At the GGA-PBEsol level, Ti at the bcc W Σ5 (210)[001] symmetric tilt GB (Γ = 1/0.90 atoms/nm²) (remark: the same calculation in r2SCAN missed its lab check) shows a lowest segregation energy, referenced to a substitutional site in bulk W (negative values favour segregation) of 0.01 eV.